First-principles data

Crystal & Case & Method & Remark & Specific resistance added to the clean boundary's [fΩ m²] & Specific resistance [fΩ m²] & Mean electron reflection probability [%] & Landauer conductance per area [×10¹⁵ S/m²] \\
\hline
F at the Σ3 CSL twist boundary on the (110) plane of bcc Mo & interstitial, 2.37 solute atoms per nm² & LAK + Landauer transport & the same calculation in r2SCAN missed its lab check on pure metals' clean boundaries; may not be converged & 0.331 & 1.12 & 55.5 & 0.4946 \\
O at an interstitial site of the Σ5(310)[001] STGB in Al$_{3}$Sc (L12 structure) & 1.89 solute atoms per nm² & PBEsol + Landauer transport & the same calculation in r2SCAN missed its lab check on pure metals' clean boundaries; may not be converged & 0.22 & 1.98 & 53.5 & 0.2705 \\
Ta at the symmetric Σ7 (21$\bar{3}$0)[0001] tilt GB in hexagonal close-packed Ru & substituting for Ru, 3.28 solute atoms per nm² & PBEsol + Landauer transport & the same calculation in r2SCAN missed its lab check on pure metals' clean boundaries; may not be converged & 0.092 & 0.671 & 49.4 & 0.7364 \\
MnP-type NiSi (011) twin boundary with P in place of Ni & 1.51 solute atoms per nm² & LAK + Landauer transport & the same calculation in r2SCAN missed its lab check on pure metals' clean boundaries; may not be converged & 0.050 & 1.94 & 52.0 & 0.2683 \\
Al substituting for Ni at the Σ3 (112)[1-10] symmetric tilt grain boundary in CsCl-type NiAl & 2.49 solute atoms per nm² & PBEsol + Landauer transport & the same calculation in r2SCAN missed its lab check on pure metals' clean boundaries; may not be converged & 0.062 & 0.343 & 26.5 & 0.7723 \\
CsCl-type RuAl Σ3 (111)[1$\bar{1}$0] symmetric tilt boundary with Ru replacing Al & 6.49 solute atoms per nm² & r2SCAN + Landauer transport & this method missed its lab check on pure metals' clean boundaries; may not be converged & -0.2 & 1.31 & 64.5 & 0.4927 \\
titanium substituted on the Al sublattice at the symmetric (101)[010] tilt grain boundary in θ-CuAl$_{2}$ & 1.08 solute atoms per nm² & r2SCAN + Landauer transport & this method missed its lab check on pure metals' clean boundaries; a lower structure of the clean boundary exists; may not be converged & 0.139 & 0.808 & 44.1 & 0.5459 \\
Si on Ti sites of the (101) twin boundary in the C54 polymorph of TiSi$_{2}$ & 1.24 solute atoms per nm², with a the shortest axis and c the longest & LAK + Landauer transport & the same calculation in r2SCAN missed its lab check on pure metals' clean boundaries; may not be converged & 0.298 & 1.26 & 45.0 & 0.3561 \\
Al at the Σ9 (221)[1$\bar{1}$0] symmetric tilt grain boundary in fcc Rh & substituting for Rh, 4.62 solute atoms per nm² & PBEsol + Landauer transport & the same calculation in r2SCAN missed its lab check on pure metals' clean boundaries; may not be converged & 0.269 & 0.676 & 60.2 & 0.8913 \\
grain-boundary Al in fcc Cu (Σ13 symmetric tilt, plane (431), axis [$\bar{1}$11]) & substituting for Cu, 1.02 solute atoms per nm² & LAK + Landauer transport & the same calculation in r2SCAN missed its lab check on pure metals' clean boundaries; may not be converged & 0.001 & 0.147 & 14.5 & 0.9867 \\
C at the Σ = 9 (114)[1$\bar{1}$0] symmetric tilt grain boundary in bcc W & interstitial, 4.69 solute atoms per nm² & r2SCAN + Landauer transport & this method missed its lab check on pure metals' clean boundaries; the functionals differ widely on the added resistance; may not be converged & 0.28 & 1.60 & 58.1 & 0.3632 \\
interstitial N at the (112)[1-10] symmetric tilt grain boundary in C11b MoSi2 & 4.89 solute atoms per nm² & PBEsol + Landauer transport & the same calculation in r2SCAN missed its lab check on pure metals' clean boundaries; the solute changed the boundary's structure; may not be converged; sensitive to the cell, as the crystal has few channels & 62.2 & 75.9 & 91.6 & 0.01207 \\
Ta-doped Σ5 (210)[001] symmetric tilt grain boundary in fcc Ir & substituting for Ir, 6.05 solute atoms per nm² & r2SCAN + Landauer transport & this method missed its lab check on pure metals' clean boundaries; may not be converged & 0.681 & 1.14 & 70.0 & 0.6157 \\